Simulation summary

Compound & Theory & Remark & Result \\
\hline
amorphous Hf82Lu18 oxynitride with 50% N & r2SCAN+rVV10 & a learned potential made the glass; this method failed its lab check; its conductivities tend to be low & AF thermal conductivity at 100 K 0.413 W m-1 K-1; AF thermal conductivity at 150 K 0.549 W m-1 K-1; AF thermal conductivity at 200 K 0.655 W m-1 K-1; AF thermal conductivity at 250 K 0.733 W m-1 K-1; AF thermal conductivity at 400 K 0.861 W m-1 K-1; AF thermal conductivity at 500 K 0.900 W m-1 K-1 \\
glassy 53.8Ga2O3–46.2SiO2 (mol%) & r2SCAN+rVV10 & a learned potential made the glass; this method failed its lab check; its conductivities tend to be low & AF thermal conductivity at 100 K 0.401 W m-1 K-1; AF thermal conductivity at 150 K 0.528 W m-1 K-1; AF thermal conductivity at 200 K 0.610 W m-1 K-1; AF thermal conductivity at 250 K 0.668 W m-1 K-1; AF thermal conductivity at 400 K 0.762 W m-1 K-1; AF thermal conductivity at 500 K 0.793 W m-1 K-1 \\
glassy Ge35S35Te30 & r2SCAN+rVV10 & a learned potential made the glass; this method failed its lab check; its conductivities tend to be low & AF thermal conductivity at 100 K 0.134 W m-1 K-1; AF thermal conductivity at 150 K 0.143 W m-1 K-1; AF thermal conductivity at 200 K 0.148 W m-1 K-1; AF thermal conductivity at 250 K 0.150 W m-1 K-1; AF thermal conductivity at 400 K 0.153 W m-1 K-1; AF thermal conductivity at 500 K 0.154 W m-1 K-1 \\
glassy 62.6HfO2–22.7La2O3–14.7TiO2 (mol%) & r2SCAN+rVV10 & a learned potential made the glass; this method failed its lab check; its conductivities tend to be low & AF thermal conductivity at 600 K 0.885 W m-1 K-1 \\